First-principles data

PBEsol predicts that As2 Cu2 Li2 Sr1 (space group R-3m, no. 166) has a volume per atom of 17.2 Å³ per atom.
r2SCAN predicts that Al1 Ni1 Zr1 (space group P-62m, no. 189) has a formation energy per atom of -0.68 eV/atom.
HSE06 predicts that Na3Sm2(BO3)3 (space group Amm2) (remark: 4f levels left out) has a calculated lowest direct bandgap of 5.55 eV.
In the lab, Ge1 Pb1 S3 (monoclinic, P21/c) shows a density of 5.05 g/cm³. r2SCAN predicts that Ge1 Pb1 S3 (space group Cc, no. 9) has a density ρ of 4.50 g/cm³, a formation energy with respect to competing phases of 42 meV/atom and a cohesive energy of 3.61 eV/atom.
r²SCAN+rVV10 predicts that Cs2PdBi2 (space group Cmcm) has a frequency of the lowest Γ-point optical mode of 28 cm⁻¹ and a top of the phonon spectrum at Γ with the LO–TO correction applied of 194 cm⁻¹.
r²SCAN+rVV10 gives Li2AgCuTe2 (space group Pmc21) a magnetic moment of 0.00 μB/atom.
PBEsol predicts that Au1 Ba1 Pb1 Sn1 (space group Cmcm, no. 63) has a density ρ of 9.24 g/cm³ and a total density of states (TDOS) at E_F of 0.36 per eV per atom.
r²SCAN+rVV10 gives Br1 Cs2 F4 Ga1 (space group P4/mmm, no. 123) a formation energy per atom of -2.81 eV/atom.